crystal, space group, theory, bulk modulus B0 [GPa]
Ra2LaSbO6, Fm-3m, r2SCAN meta-GGA, 128